DFT results

bare monoclinic HfO2(-111), reaction TiCl3* → TiCl2* + Cl* (further dissociation; following TiCl4 → TiCl3* + Cl*; the grafted Ti is bonded to two O of the surface), 1.31 nm² slab cell by r²SCAN+rVV10 -> Bader charge of the reacting O atom at the transition state -1.35 e, Bader charge of the reacting Ti atom at the transition state 2.15 e, Bader charge of the reacting Cl atom at the transition state -0.70 e
CoAl in Pm-3m, antisite mixing between the sublattices, Bragg–Williams order parameter 0.91, with 1 for perfect order and 0 for complete disorder, initialized ferromagnetically by PBEsol (remark: from only two cells; a cell was relaxed with other moments than it ended with) -> typical spacing from one aluminum atom to the closest other aluminum atom 2.77 Å, typical distance d(Al–Co) to the closest Co atom 2.42 Å, typical spacing from one cobalt atom to the closest other cobalt atom 2.81 Å
the second transition state in the aqueous oxidation of the Si-Si bond of Si(OH)2-Si on an edge of a ten-atom cage cut from silicon and capped with H, as on a (100) face (a cluster model of silicon) by H2O2 with HCl, 3 further explicit waters, etchant at 1 mol/L, its parts already together, multistep oxidation; at this point: H transfer by ωB97M-V/SMD//B3LYP-D4 -> WBI of the Si–Si bond to the leaving group 0.91, q_IAO(central Si) 1.08 e, leaving Si atom charge (IAO) -0.03 e
wurtzite-type ZnO with manganese substituted on 4.17% of the cation sites, no applied stress, one SQS realization with cell contents Zn46Mn2O48 by LDA (remark: not checked against measurements) -> a 3.191 Å, c-axis lattice constant 5.162 Å
Ta(110) with a terrace F coverage of 0.8 nm⁻², etch step *TaO + *F → TaOF(g) (the Ta is an adatom, and takes F from the terrace), lateral cell area of 1.23 nm² by transition-state theory on RPBE//r²SCAN+rVV10 (remark: not checked against measurements; a higher saddle may lie on the way; its electronic state is in doubt; the products lie above the transition state) -> log10 of the barrier-crossing rate constant in s⁻¹ at 25 °C 8.8, log10 of the barrier-crossing rate constant in s⁻¹ at 250 °C 10.3, log10 of the barrier-crossing rate constant in s⁻¹ at 600 °C 11.1
the gas-phase reaction Rh(iPr-amd)(CO)2 + NH3 → Rh(NH2)(CO)2 + HiPr-amd, iPr-amd: N,N'-diisopropylacetamidinato by transition-state theory on ωB97M(2)//PBE0-D3(BJ) (remark: not checked against measurements; the saddle lies below the separated products; the barrier from the reactants' complex may be much higher) -> log10 of the pseudo-first-order rate constant in s⁻¹ at 100 Pa of co-reactant and 400 °C -2.3
4H-SiC in P6_3mc, Si-site Mg neighboring Si-site Ti (MgSi–TiSi), lowest-energy configuration for each charge state by r2SCAN (remark: not checked against measurements) -> (2-/1-) CTL above the VBM 0.87 eV, pressure coefficient of the (-1/-2) transition level relative to the valence band maximum 2 meV/GPa, d(EC − ET)/dp, -1/-2 level 0 meV/GPa
Nb4N3 in I4/mmm, Si on Nb's site, the lowest of the inequivalent sites, rich limits set by the pure elements or spontaneous vacancies, ignoring other compounds by optB86b-vdW on r²SCAN geometries (remark: not checked against measurements) -> heat of solution of bulk silicon at the Nb-rich limit 2.97 eV, heat of solution of bulk silicon at the N-rich limit 0.95 eV
amorphous oxide with a metal composition of In:Ga:Zn = 3:2:1, O atom (bonded to 2 Ga and 1 Zn; 3.35 Å from the defect) at interstitial H (charge -1; as a hydroxyl; nearest metals Ga at 2.6 Å, In at 2.7 Å, In at 2.8 Å, In at 3.0 Å and In at 3.4 Å) by LAK on r²SCAN geometries (remark: such values missed their lab check; a learned potential made the glass; it may ionize in a larger cell; metals trap two of the electrons, and in HSE06 such forms are almost never as stable as charge +1) -> ¹⁷O QCC (C_Q) 5.50 MHz
gas-phase dissociation Hf(allyl)(NMe2)3 → Hf(allyl)(NMe2)2 + NMe2 by PBE0-D3(BJ)//ωB97X-D3(BJ) (remark: not checked against measurements) -> bond strength (BDE, 0 K) 3.34 eV
Sc(acac)3 adsorbed on Al/Sc-terminated Al3Sc(111) precovered with 10.3 Sc per nm², 2.03 nm² cell, acac: acetylacetonate by RPBE//rev-vdW-DF2 (remark: the same calculation in rev-vdW-DF2 missed its lab check on clean surfaces; the surface itself rearranges; it may split as it lands) -> adsorbate binding energy (negative = attractive) -6.43 eV
amorphous Ga-Zn oxide (Ga:Zn = 5:1), Ga atom (bonded to 4 O; 2.97 Å from the defect) at interstitial H (charge -1; as H on metal; nearest metals Ga at 1.6 Å, Zn at 1.9 Å, Ga at 3.0 Å, Ga at 3.2 Å and Ga at 3.2 Å) by HSE06 on r²SCAN geometries (remark: such values missed their lab check; a learned potential made the glass; usually not the lowest form at this charge) -> ⁷¹Ga quadrupole coupling constant (C_Q) -12.0 MHz